Computed values

Crystal	Space group	Case	Functional	Average volume per atom [Å³/atom]
LaPt<sub>2</sub>Ag<sub>2</sub>	#69	-	optPBE-vdW	21.5
Ti<sub>4</sub>Nb<sub>3</sub>MoN<sub>4</sub>	#107	-	DFT-r2SCAN	12.5
B<sub>5</sub>N<sub>4</sub>Sb	#82	-	DFT (LDA)	7.7
LaZnN	#131	-	BEEF-vdW	18.8
YZrCu<sub>2</sub>In<sub>2</sub>	#187	-	SOGGA11	21.9
MoPt<sub>2</sub>Au<sub>2</sub>	#164	under uniaxial strain of +2% in the [1-100] direction	EAM (force field)	16.1
ZrTiHf2O8	Immm	-	DFT-r2SCAN	12.0
TiMo<sub>2</sub>Al<sub>9</sub>	#69	-	vdW-DF3-opt1	15.0
Ca8AgPd3	P422	-	PET-MAD-S 1.6 (machine-learned potential)	28.5
CaO2	Immm	-0.75% biaxial strain in the (100) plane	DFT-PBEsol	12.5
PtCo3Al4	P4/mmm	-	DFT (LDA)	11.8
Cu<sub>2</sub>TeBr<sub>6</sub>	#148	under uniaxial strain of +2.4% in the [1-100] direction	r2SCAN+D3(BJ)	28.3